With PET-OMat-S (machine-learned potential), we obtain for MnInAl (Fmmm) a ΔH_f of 0.0 eV per atom.

Calculations on Li2TaNbO6 (R-3) with r²SCAN yield a ΔH_f of -2.8 eV per atom.

With PBEsol, we obtain for GdLaSi4 (I-4m2) a ΔH_f of -0.7 eV per atom.

Calculations on TaMoN (P4/nmm) with AM05 (remark: doubtful: it includes the strain energy of another functional's geometry) yield a ΔH_f of -1.0 eV per atom.

Calculations on KNbSe3 (R3m) with MS2 yield a ΔH_f of -0.8 eV per atom.

With MACE-MPA-0 (machine-learned potential), we obtain for Li2TaOsO6 (R3) a ΔH_f of -2.1 eV per atom.

With PBE, we obtain for MgCdSn4O6 (P3m1) a ΔH_f of -1.2 eV per atom.

With r²SCAN, we obtain for covellite CuS (remark: doubtful: it includes the strain energy of another functional's geometry) a ΔH_f of -0.3 eV per atom. As measured, CuS (P63/mmc) has a formation enthalpy of -53.1 kJ/mol (covellite, 298.15 K).

With LAK, we obtain for Ga3ScAl2N6 (P31m) a ΔH_f of -1.2 eV per atom.

Calculations on PbGeNAs (P3m1) with PBE yield a ΔH_f of 0.2 eV per atom.

Calculations on BaTiV2O8 (I-4m2) with LDA yield a ΔH_f of -2.8 eV per atom.

Calculations on PbGeSi2O8 (C2) with LDA (remark: doubtful: it includes the strain energy of another functional's geometry) yield a ΔH_f of -2.1 eV per atom.